DFT results

Compound & Space group & System & Theory & Remark & Result \\
\hline
short-circuited Pt(111)/wurtzite Al$_{0.67}$Sc$_{0.33}$N(0001)/Pt(111) capacitor & - & 8 cation planes thick, ordered alloy with zigzag chains of the rarer cation, fcc Pt strained to fit the film, abrupt single-domain model, polarized from bottom to top, with one N vacancy in the layer of cation plane 2 from the bottom, one per 55 Å², neutral cell & r2SCAN+rVV10 & not checked against measurements & vacancy formation energy (relative to N2 at 0 K, uncorrected) 3.66 eV; number of electrons that the defect gives the bottom electrode's own atoms (Bader) 0.32; number of electrons that the defect gives the top electrode's own atoms (Bader) 0.01 \\
Sr,Ta co-doped antipolar orthorhombic Pbca HfO$_2$ with 3.12% Sr and 6.25% Ta on the cation sites & - & zero external stress, random alloy modelled by one Hf$_{29}$Ta$_2$SrO$_{64}$ SQS & r2SCAN+rVV10 & - & effective coordination number of O 3.4; mean bond length of O 2.127 Å \\
a-In–Ga–Zn–O with cation ratio In:Ga:Zn = 2:1:3 & - & O atom (bonded to 4 In; 3.92 Å from the defect) at an O vacancy (charge +2; the missing O was bonded to 2 In and 1 Zn; nearest metals Zn at 2.1 Å, In at 2.4 Å, In at 2.8 Å, Zn at 3.1 Å and Zn at 3.1 Å) & LAK on r2SCAN geometries & such values missed their lab check; a learned potential made the glass; includes a lasting rearrangement of the glass & quadrupole coupling C_Q of ¹⁷O -1.41 MHz \\
clean a-Al$_2$O$_3$ & - & ligand transfer O* + COF2 → O-COF* + F*, which hands F to a top Al atom (originally bonded to 3 O), 1.11 nm² surface cell & transition-state theory on rev-vdW-DF2//r2SCAN+rVV10 & not checked against measurements; a higher saddle may lie on the way; one patch of a glass that a learned potential made; the saddle covers only a later part of the step & log10 of the rate constant of crossing the barrier in s⁻¹ (from the adsorbed state, 150 °C) 9.6; log10 of the rate constant of crossing the barrier in s⁻¹ (from the adsorbed state, 250 °C) 10.1; log10 of the rate constant of crossing the barrier in s⁻¹ (from the adsorbed state, 350 °C) 10.5 \\
gas-phase ligand exchange NiCp(NO) + AlCl3 → NiCl(NO) + AlCpCl2 & - & - & ωB97X-D3(BJ) & spin-contaminated & transition-state entropy at 298 K and 1 bar (relative to the separated reactants, singlet path, step 1 of 2) -159.2 J/(mol K); zero-point contribution to the transition-state enthalpy (relative to the separated reactants, singlet path, step 1 of 2) 0.3 kJ/mol \\
a-In–Ga–Zn–O with cation ratio In:Ga:Zn = 10:1:1 & - & O atom (bonded to 3 In and 1 Zn; 3.96 Å from the defect) at interstitial H (charge -1; as H on metal; nearest metals In at 1.8 Å, Zn at 2.7 Å, In at 2.9 Å, In at 3.3 Å and Ga at 3.3 Å) & DFT (r2SCAN) & not checked against measurements; a learned potential made the glass; the structure isn't a minimum in HSE06; usually not the lowest form at this charge; without the cell's charged background, about 0.2 eV higher per unit of positive charge; with the core hole its sign may differ & initial-state O 1s binding-energy shift (relative to its element's mean in the defect-free film) 0.56 eV; initial-state O 1s binding-energy shift (relative to the same atom without the defect) -0.23 eV \\
short-circuited W(110)/wurtzite Al$_{0.67}$Sc$_{0.33}$N(0001)/W(110) capacitor & - & 8 cation planes thick, ordered alloy with zigzag chains of the rarer cation, bcc W strained to fit the film, abrupt single-domain model, with 1 N added for each outermost cation at its top interface, polarized toward the top interface, at the interface that the polarization points away from & r2SCAN+rVV10 & not checked against measurements & areal density of contacts from the film's N to the electrode's W 18.1 per nm²; shortest length of contacts from the film's N to the electrode's W 2.05 Å; mean length of contacts from the film's N to the electrode's W 2.31 Å; areal density of contacts from the film's Al to the electrode's W 18.1 per nm²; shortest length of contacts from the film's Al to the electrode's W 2.68 Å; mean length of contacts from the film's Al to the electrode's W 3.05 Å \\
near-interface O vacancy with incorporated NH in model 2 of the a-SiO$_2$/a-InGaZnO$_4$ stack & - & distance from interface 1 into the amorphous InGaZnO$_4$: 2.3 Å & hybrid DFT (HSE06) & one site in one model; the passivant doesn't stay bonded at the defect; the defect moves or rebonds away from this site; includes a wider rearrangement of the stack; an unsure charge correction; this method missed its lab check & transition level above valence band of amorphous InGaZnO4 (+6/+5) 1.08 eV; transition level above valence band of amorphous InGaZnO4 (+5/+2) 1.56 eV; transition level above valence band of amorphous InGaZnO4 (+5/0) 1.57 eV \\
H_i in a-In-Ga-Zn-O (In:Ga:Zn = 5:1:6) & - & - & DFT (r2SCAN) & a learned potential made the glass; the activation energy is too high, to judge by measurements & standard deviation over samples of the long-range migration barrier from the deepest site (charge +1) 0.13 eV \\
splitting of surface-bound HI into hydrogen and iodine adatoms on the (0001) face of ruthenium already carrying 2.9 CH$_2$CHCH$_2$ per square nanometer & - & surface cell area 1.02 nm² & optB88-vdW//rev-vdW-DF2 & the same calculation in rev-vdW-DF2 missed its lab check on clean surfaces' barriers; any barrier to entering the layer is left out & energy of the transition state relative to the gas-phase reactant -0.65 eV \\
Si & Fd-3m & interstitial He at the 30° Shockley partial, Burgers vector 1/6⟨112⟩, line along ⟨110⟩, glide plane (111), core structure: glide set, with its core atoms paired along the line, one defect per 15.4 Å of line & HSE06 on r2SCAN geometries & not checked against measurements & most stable charge state (at the core, Fermi level at mid-gap) 0.00 e; most stable charge state (in the bulk, Fermi level at mid-gap) 0.00 e \\
the reaction MoHCp(CO)3* → MoHCp(CO)2* + CO* on Mo(110) precovered with 11.4 O per nm² & - & 1.75 nm² cell & harmonic transition-state theory on r2SCAN+rVV10//rev-vdW-DF2 & the same calculation in rev-vdW-DF2 missed its lab check on clean surfaces' barriers; a bond is so stretched that an adsorbate may be little more than its pieces; it may split as it lands; the layer has a lower arrangement that the search missed; may be too fast, as any rise to the separated fragments isn't counted & log10 of the forward rate constant in s⁻¹ (200 °C) 7.4; log10 of the forward rate constant in s⁻¹ (300 °C) 8.3; log10 of the forward rate constant in s⁻¹ (400 °C) 8.9 \\
aqueous-phase reaction of OH⁻ with SiF$_3$-Si(OH)$_3$ (Si cluster model) that breaks the Si-Si bond & - & associative attack at 1 molar etchant, with 3 more water molecules included explicitly & ωB97M-V/SMD//B3LYP-D4 & this method missed its lab check & Gibbs energy barrier at 25 °C (largest rise from the reactants or any minimum reached first) 88.3 kJ/mol; log10 of the Eyring rate per bond in s⁻¹ (25 °C, 1 mol/L of etchant) -2.7 \\
monoclinic hafnium oxide & - & magnesium-sulfur pair (Mg$_{\mathrm{Hf}}$–S$_{\mathrm{O}}$), charge -1, spin 1/2, on the O site with 3 Hf at a mean 2.08 Å, about C1 symmetry, nucleus: Hf with 6 O at 2.09 to 2.22 Å and 1 S at 2.47 Å, 2.47 Å from the atom with the most spin & DD-PBE0 on HSE06 geometries & this charge is never the stable one & net spin on the atom (in its Voronoi cell) 0.002 electrons \\
clean InN(11-20) & - & reaction N2H4(g) → N2H3* + H* (dissociative adsorption; N2H3 goes to the In atom and H to the N atom) at two bonded surface atoms (bare In and bare N), 1.40 nm² cell & HSE06-D3(BJ)//r2SCAN+rVV10 & not checked against measurements & adsorption energy before reaction (negative if bound) -1.99 eV; reaction energy (from the separated reactants to the product) -1.27 eV; reaction energy (from the separated reactants to the product, at the best site found) -2.13 eV \\
Zr–O bond cleavage by H$_3$PO$_4$ in the zirconium silicate cluster model ZrF$_3$-OSi(OH)$_3$ in aqueous solution & - & 3 additional explicit water molecules, 1 M etchant, pathway in which the metal first binds the incoming group & LC-ωPBE-D3(BJ)/SMD//B3LYP-D4 & this method missed its lab check; the change with temperature is unreliable; the metal has fewer neighbors than in many solids, so may react far more easily than its film; the metal may hold too few waters; ωB97M-V's barriers on metals are below measured ones; forms with a further bridge, which can be much lower, were left out & log10 of the Eyring rate per bond in s⁻¹ (80 °C, 1 mol/L of etchant) 8.3; log10 of the Eyring rate per bond in s⁻¹ (160 °C, 1 mol/L of etchant) 9.2 \\
PtSe$_2$ under SnSSe (Se-Sn-S from the bottom), AbC AcB-stacked bilayer & - & sites labeled bottom to top, uppercase for anions and lowercase for cations, strained to the same lattice parameter & r2SCAN+rVV10 & not checked against measurements & interlayer spacing between the facing atomic planes 3.123 Å; electrostatic potential step (vacuum above minus below) -108.7 mV; interlayer shear mode of rigid layers 14.3 cm-1; interlayer breathing mode of rigid layers 25.0 cm-1; electron transfer from the lower layer to the upper -5.06 ×10¹² cm⁻² \\
amorphous GaZnO_x (Ga/Zn = 5/1) & - & O atom (bonded to 2 Ga and 1 Zn at 1.87 to 1.96 Å), defect-free, melt-quenched sample 5 & r2SCAN with semicore states & such values missed their lab check; a learned potential made the glass; the sign means little, as η is near 1 & quadrupole coupling C_Q of ¹⁷O -3.75 MHz \\
polar orthorhombic (Pca21) Hf$_{0.5}$Zr$_{0.5}$O$_2$ with Sr on 6.25% of the cation sites and compensating vacancies on 3.12% of the O sites & - & lattice-matched to the polar phase's (001) plane under +2% biaxial strain, own minimum-energy orientation, cation disorder from a single Hf$_{15}$Zr$_{15}$Sr$_2$O$_{62}$ SQS & DFT (r2SCAN) & not checked against measurements & shortest edge of the pseudocubic cell 5.013 Å; middle edge of the pseudocubic cell 5.159 Å; longest edge of the pseudocubic cell 5.396 Å \\
a-In–Ga–Zn–O with cation ratio In:Ga:Zn = 1:1:4 & - & Zn atom (bonded to 4 O; 3.77 Å from the defect) at interstitial H (charge +1; as a hydroxyl; nearest metals Zn at 2.3 Å, Ga at 2.6 Å, Ga at 2.7 Å, In at 2.9 Å and Zn at 2.9 Å) & LAK on r2SCAN geometries & such values missed their lab check; a learned potential made the glass & quadrupole coupling C_Q of ⁶⁷Zn -21.4 MHz \\
amorphous InGaZnO$_4$ with 6.9 × 10¹⁴ OH groups/cm² & - & reaction O-H* + W(NtBu)2(NMe2)2 → O-W(NtBu)2(NMe2)* + HNMe2 (first ligand exchange), 1.16 nm² supercell & r2SCAN+rVV10 & one patch of a glass that a learned potential made & change in the cell's outward dipole (after the step, with any gaseous product gone, from the surface before the step) 0.21 e Å \\
gallium antimonide (GaSb) & F$\bar{4}$3m, No. 216 & Be_Ga at the (111) CTB, rotational twin, defect charge q = -1 & HSE06 on r2SCAN geometries & not checked against measurements & segregation energy (on the site nearest the fault plane, negative if bound, from the side of the polar fault on which the guest's energy is lower) 0.037 eV; segregation energy (on the lowest site near the fault, negative if bound, from the side of the polar fault on which the guest's energy is lower) 0.008 eV \\
a-In–Ga–Zn–O with cation ratio In:Ga:Zn = 1:2:1 & - & O atom (neighbours Zn at 1.99 Å (which has 4 O), In at 2.16 Å (6 O), Ga at 2.18 Å (5 O), In at 2.23 Å (6 O)), defect-free, melt-quenched sample 5, broadened by 1 eV, energy scale aligned to the experimental peak of ZnO & LAK with a full core hole on r2SCAN geometries & such values missed their lab check; a learned potential made the glass & onset of the O K-edge absorption (where the cross-section reaches 0.25 Mb) 531.65 eV; centroid of the O K-edge absorption (over 528 to 548 eV) 538.11 eV; peak energy of the O K-edge absorption (1st of 2 peaks) 534.1 eV; peak energy of the O K-edge absorption (2nd of 2 peaks) 538.4 eV \\
ordered Hf$_{0.5}$Zr$_{0.5}$O$_2$ & P$\bar{1}$, No. 2 & zinc atom occupying a hafnium lattice site, ordered phase of the alloy & r2SCAN with HSE06 band edges & a further charge may be stable & highest stable charge 0.00 e; lowest stable charge -2 e \\